Calculated properties

LDA run on ordered NaSi₀.₇₅Ge₀.₂₅ (space group No. 25), under biaxial strain of +0.5% in the (010) plane finished: density of states within about 0.2 eV of the Fermi energy = 0.268 states/eV per atom
MS2 run on ZnSnS (space group P3m1) finished: density of states within about 0.2 eV of the Fermi energy = 0.332 states/eV per atom, ⟨vF⟩ = 8.528 10⁵ m/s
MVS run on Co2AuSn (space group P4/mmm), -2% biaxial strain in the (100) plane finished: density of states within about 0.2 eV of the Fermi energy = 1.085 states/eV per atom, ⟨vF⟩ = 2.598 10⁵ m/s, spin polarization near the Fermi level = -62.77 %, maximum local spin moment = 1.375 μ_B
HSE run on Cd₃SiO (space group No. 74), at the lattice parameters of Ca₃SiO finished: density of states within about 0.2 eV of the Fermi energy = 0.122 states/eV per atom
GGA-PBEsol run on DyTi₂InGa₃ (space group No. 42) finished: density of states within about 0.2 eV of the Fermi energy = 1.775 states/eV per atom, spin polarization near the Fermi level = -54.24 %, maximum local spin moment = 4.713 μ_B
SCAN run on CoAl2Sn2 (space group C2/m) finished: density of states within about 0.2 eV of the Fermi energy = 0.389 states/eV per atom
r²SCAN run on Pd₂Ge (space group No. 139) finished: density of states within about 0.2 eV of the Fermi energy = 0.311 states/eV per atom, ⟨vF⟩ = 8.914 10⁵ m/s, Hill shear modulus = 36.09 GPa, aggregate Young's modulus Y (VRH) = 100.4 GPa, structural energy difference relative to the P6̄2m form = 77.49 meV/atom, ν (Hill average) = 0.391
r²SCAN run on WNb2Ge2Si4 (space group C2/m) finished: density of states within about 0.2 eV of the Fermi energy = 0.255 states/eV per atom